{"formula": "Mg-doped 3C-SiC (F-43m) with 6.25% of the C sites substituted (3.0×10²¹ cm⁻³)", "case": "periodic array of neutral dopants, at the undoped r2SCAN lattice, site symmetry 3m, no spin-orbit coupling", "xc": "TASK on r²SCAN geometries", "remark": "not checked against measurements; another form is close in energy, and other methods may prefer it", "doping-induced valence band edge shift (aligned at the host cores) [eV]": -0.342, "retained spectral weight at the valence band maximum (VBM) [%]": 63, "projection of the VBM state onto Mg [%]": 0.5}
{"formula": "InP (F-43m) with Sc on 3.12% of the In sites (6.1×10²⁰ cm⁻³)", "case": "periodic array of neutral dopants, at the undoped r2SCAN+rVV10 lattice, no spin-orbit coupling", "xc": "DFT-r2SCAN", "remark": "not checked against measurements", "doping-induced valence band edge shift (aligned at the host cores) [eV]": -0.069, "retained spectral weight at the valence band maximum (VBM) [%]": 95, "projection of the VBM state onto Sc [%]": 2.6, "conduction-band shift ΔEc relative to the undoped crystal, aligned at the host cores [eV]": 0.064, "retained spectral weight at the conduction band minimum (CBM) [%]": 96, "percentage contribution of scandium to the conduction band minimum (CBM) [%]": 0.2}